Computed values

r2SCAN meta-GGA run on La2LiO6Sb [No. 14], H_i (q = 0) defect, 40-site supercell finished: theoretical widest band gap in the vicinity of the Fermi level = 3.091 eV, theoretical HOMO-LUMO gap = 0.796 eV
DFT (PBEsol) run on AlRbS2 [No. 40] finished: theoretical widest band gap in the vicinity of the Fermi level = 3.199 eV, theoretical HOMO-LUMO gap = 3.199 eV
r2SCAN+D4 run on Bi2S3 [No. 2], V_S (q = 0) defect (4-fold site), 30-site supercell finished: theoretical widest band gap in the vicinity of the Fermi level = 0.953 eV, theoretical HOMO-LUMO gap = 0.953 eV; vs experiment: undoped Bi2S3 (Pnma): band gap 1.3 eV (298 K)
rVV10 run on AlGaS3 [No. 36], V_Al (q = 0) defect, 30-site supercell (remark: doubtful: the moment doesn't fit the electron count, so bands are partly filled on this k-mesh) finished: theoretical widest band gap in the vicinity of the Fermi level = 2.119 eV, theoretical HOMO-LUMO gap = 0.000 eV
HSE06 hybrid DFT run on Cu2O4SnZn [No. 12], Ga_Zn defect, substituted fraction x = 1/4 finished: theoretical widest band gap in the vicinity of the Fermi level = 1.363 eV, theoretical HOMO-LUMO gap = 0.000 eV
DFT (PBEsol) run on Hf5S7Se3, As_S defect (site 6 of 7) in a sheet, substituted fraction x = 1/14 finished: theoretical widest band gap in the vicinity of the Fermi level = 0.438 eV, theoretical HOMO-LUMO gap = 0.000 eV
WC run on F6InLiRb2 [No. 225], V_In (q = 0) defect, 40-site supercell finished: theoretical widest band gap in the vicinity of the Fermi level = 5.624 eV, theoretical HOMO-LUMO gap = 0.000 eV
HSE06 hybrid DFT run on FH3K4 [No. 139], V_H (q = 0) defect (site 2 of 2), 32-site supercell finished: theoretical widest band gap in the vicinity of the Fermi level = 2.707 eV, theoretical HOMO-LUMO gap = 1.026 eV, total magnetization of the cell = 1 μ_B, max. atomic spin moment m_s = 0.015 μ_B